{"compound": "Ba3Sr2Pd3", "space_group": "Cm, no. 8", "method": "r2SCAN", "formation energy [eV/atom]": -0.41}
{"compound": "Bi3CuO6", "space_group": "P2_1, no. 4", "method": "r2SCAN+U", "formation energy [eV/atom]": -1.11}
{"compound": "Sr3La3MgTe8", "space_group": "R-3m, no. 166", "method": "r2SCAN+rVV10", "formation energy [eV/atom]": -1.76}
{"compound": "KAg2GaF6", "space_group": "P2_1/c, no. 14", "method": "r2SCAN", "formation energy [eV/atom]": -2.27}
{"compound": "Ba2Mg3Au2", "space_group": "C2/m, no. 12", "method": "r2SCAN", "formation energy [eV/atom]": -0.50}
{"compound": "Li2MnOF3", "space_group": "P4_1, no. 76", "method": "r2SCAN+U", "formation energy [eV/atom]": -2.79}
{"compound": "Ta2Nb2C3", "space_group": "C2/m, no. 12", "method": "r2SCAN", "formation energy [eV/atom]": -0.70}
{"compound": "YMg6Ag2", "space_group": "P4/mmm", "method": "r2SCAN", "formation energy [eV/atom]": -0.11}